r2SCAN meta-GGA gives Ta10Ge6B in P-31m, trigonal a resistivity times mean free path along worst axis of 22.7 ×10⁻¹⁶ Ω m². r2SCAN meta-GGA gives Ba2BiCu2S5 in C2/m, monoclinic a resistivity times mean free path along worst axis of 490 ×10⁻¹⁶ Ω m². r2SCAN meta-GGA gives La2Ga2Al in C2/m, monoclinic a resistivity times mean free path along worst axis of 69.1 ×10⁻¹⁶ Ω m². r2SCAN meta-GGA predicts that YSc2B6 in P6/mmm, hexagonal has a resistivity times mean free path along worst axis of 13.3 ×10⁻¹⁶ Ω m². r2SCAN meta-GGA predicts that ZrTa2NbB4 in Pmm2 has a resistivity times mean free path along worst axis of 29.9 ×10⁻¹⁶ Ω m². r2SCAN meta-GGA predicts that Ba7Sr2 in P-62m, hexagonal has a resistivity times mean free path along worst axis of 98.5 ×10⁻¹⁶ Ω m². r2SCAN meta-GGA gives Sr2Ag5In4 in Fmmm a resistivity times mean free path along worst axis of 26.8 ×10⁻¹⁶ Ω m². r2SCAN meta-GGA predicts that ScCu3Al2 in P63/mmc has a resistivity times mean free path along worst axis of 50.6 ×10⁻¹⁶ Ω m². r2SCAN meta-GGA gives Pd6Au2In in C2/m, monoclinic a resistivity times mean free path along worst axis of 16.7 ×10⁻¹⁶ Ω m². r2SCAN meta-GGA gives TaW5 in Cmmm, orthorhombic a resistivity times mean free path along worst axis of 12.5 ×10⁻¹⁶ Ω m². r2SCAN meta-GGA gives SrAgAuIn in R3m a resistivity times mean free path along worst axis of 21.1 ×10⁻¹⁶ Ω m². r2SCAN meta-GGA predicts that Fe3Pd12Ag in P4/mmm, tetragonal has a resistivity times mean free path along worst axis of 14.0 ×10⁻¹⁶ Ω m² and a spin polarisation of current of 56 %. r2SCAN meta-GGA gives UCuGe in P-6m2, hexagonal a resistivity times mean free path along worst axis of 33.1 ×10⁻¹⁶ Ω m² and a spin polarisation of current of 74 %. r2SCAN meta-GGA predicts that Ni3In4 in C2/m, monoclinic has a resistivity times mean free path along worst axis of 14.5 ×10⁻¹⁶ Ω m². r2SCAN meta-GGA predicts that RhIr4 in R-3m has a resistivity times mean free path along worst axis of 4.63 ×10⁻¹⁶ Ω m². r2SCAN meta-GGA gives Ba2Pd4Sn3As in P-4m2, tetragonal a resistivity times mean free path along worst axis of 62.1 ×10⁻¹⁶ Ω m². r2SCAN meta-GGA gives Pd8Bi4Se in Pmm2, orthorhombic a resistivity times mean free path along worst axis of 48.6 ×10⁻¹⁶ Ω m². r2SCAN+rVV10 predicts that K3AgSe4 in Immm has a resistivity times mean free path along worst axis of 433 ×10⁻¹⁶ Ω m². r2SCAN meta-GGA gives ScRh4ZnAl2 in P4/mmm a resistivity times mean free path along worst axis of 24.2 ×10⁻¹⁶ Ω m². r2SCAN meta-GGA predicts that Mg4Zn3Sn in P4/mmm, tetragonal has a resistivity times mean free path along worst axis of 9.98 ×10⁻¹⁶ Ω m². r2SCAN meta-GGA gives LaZn9In2 in R-3m a resistivity times mean free path along worst axis of 24.6 ×10⁻¹⁶ Ω m². r2SCAN meta-GGA gives Li2La3Pb4 in C2/m, monoclinic a resistivity times mean free path along worst axis of 40.9 ×10⁻¹⁶ Ω m². r2SCAN meta-GGA predicts that Zr4SnC2 in Cmcm, orthorhombic has a resistivity times mean free path along worst axis of 32.3 ×10⁻¹⁶ Ω m². r2SCAN meta-GGA gives YNiGa2Al4 in P4/mmm, tetragonal a resistivity times mean free path along worst axis of 22.8 ×10⁻¹⁶ Ω m². r2SCAN meta-GGA predicts that Sc8Cu2Al in C2/m has a resistivity times mean free path along worst axis of 58.8 ×10⁻¹⁶ Ω m². r2SCAN meta-GGA gives Ru6Cu3Sb8 in P-3m1, trigonal a resistivity times mean free path along worst axis of 86.0 ×10⁻¹⁶ Ω m² and a spin polarisation of current of 21 %. r2SCAN+rVV10 gives Zr4CTe5 in C2/m a resistivity times mean free path along worst axis of 66.2 ×10⁻¹⁶ Ω m². r2SCAN+U gives SrLaMnO4 in Cmcm, orthorhombic a resistivity times mean free path along worst axis of 474 ×10⁻¹⁶ Ω m² and a spin polarisation of current of 100 %. r2SCAN meta-GGA predicts that Ca3Co2Ge4 in C2/m, monoclinic has a resistivity times mean free path along worst axis of 50.5 ×10⁻¹⁶ Ω m². r2SCAN meta-GGA predicts that MnRh3Zn4 in P4/mmm, tetragonal has a resistivity times mean free path along worst axis of 26.2 ×10⁻¹⁶ Ω m² and a spin polarisation of current of 26 %. r2SCAN meta-GGA gives ThCo9Si2 in I4_1/amd, tetragonal a resistivity times mean free path along worst axis of 27.5 ×10⁻¹⁶ Ω m² and a spin polarisation of current of 80 %. r2SCAN meta-GGA predicts that Er7Ni2Te2 in Imm2, orthorhombic has a resistivity times mean free path along worst axis of 99.4 ×10⁻¹⁶ Ω m² and a spin polarisation of current of 7 %.